Compound  Symmetry  Case  observed  Method  Remark  Result
GeSi2N4  Cc  under biaxial strain of -1.5% in the (001) plane  -  PET-OMat-S (machine-learned potential)  -  V/N 10.1 Å³ per atom
Al6PAs5  Pm  under biaxial strain of -3% in the (001) plane  -  DFT (r2SCAN)  -  lattice parameter a 6.702 Å; lattice constant b 3.871 Å; unit-cell parameter c 9.920 Å; theoretical density 3.662 g cm⁻³; average nearest-neighbor distance 2.389 Å; minimum first-shell distance around Al 2.350 Å
ordered MnSe0.5Te0.5  P-4m2  -  -  DFT (PBEsol)  not the ground state; doubtful  DOS near E_F (about ±0.2 eV) 0.538 states/eV per atom; spin polarization near the Fermi level -36.86 %
theta-TaN  -  at a pressure of 9 GPa  -  DFT (LDA)  -  DOS near E_F (about ±0.2 eV) 0.037 states/eV per atom
CdPt2  Fd-3m  -  -  DFT (PBE)  -  bulk modulus K 160 GPa
H2CdGeO4  Pm  -  -  DFT (PBE)  -  electron band mass 0.26 m_e
ordered Ga0.5Al0.5BP2  Pmm2  -  -  rVV10  -  electron band mass 0.71 m_e
GaAs  P63mc  in the unit cell of GaP  unstrained GaAs (zincblende, F-43m): band gap = 1.43 eV  DFT (r2SCAN)  -  calculated direct band gap 1.395 eV
ZnIn2S4  -  sheet, +3% uniaxial strain along a shortest lattice vector  -  DFT (PBE)  -  strain energy per atom 4.054 meV atom⁻¹; σ_2D (uniaxial, tensile positive) 2.294 N/m
CeTi2Ga2Sb  P4mm  at a pressure of 2 GPa  -  DFT (PBEsol)  -  DOS near E_F (about ±0.2 eV) 1.579 states/eV per atom; spin polarization near the Fermi level 42.11 %; largest single-site spin moment (m_max) 0.573 μ_B
ordered Y3In0.5Al0.5N4  C2/m  +1.5% strain applied along the [100] axis  -  DFT (PBEsol)  -  maximum first-shell Al–neighbour separation r_max 2.259 Å; mean transverse normal strain -0.307 %
GeSe  -  sheet, +1% biaxial strain in its plane  -  DFT (r2SCAN)  -  calculated direct band gap 1.092 eV